Simulation summary

- clean RuO₂(110), etch step XeF2(g) → 2 F (each on 1 Ru) + Xe (near the surface, with no covalent bond to it) (XeF2 breaking its Xe-F bond), cell area 1.18 nm²: r2SCAN+rVV10 (remark: r2SCAN+rVV10's magnetism here may be an artefact) zero-point correction to the reaction energy (from the separated reactants to the product) 0.05 eV
- interstitial H in the subsurface of Al-terminated NiAl(100), H in its lowest-energy position at 2.15–4.3 Å depth, 1.5 atoms nm⁻²: rev-vdW-DF2 height of H above the clean surface's top atoms -2.75 Å, distance from H to the nearest Ni 1.61 Å, Bader charge of H -0.62 e
- gas-phase ligand exchange PtH2(CH3)Cp + BH3 → PtH3Cp + BH2CH3: PW6B95-D3(BJ)//ωB97X-D3(BJ) (remark: not checked against measurements) reaction enthalpy at 298 K -82.5 kJ/mol
- titanium diboride in P6/mmm, Nb diffusion by exchange with a vacancy, substitutional on the Ti site, paired with V_Ti: r²SCAN (remark: this method missed its lab check; may not be converged with the cell's size) activation energy of diffusion at a fixed vacancy concentration 7.07 eV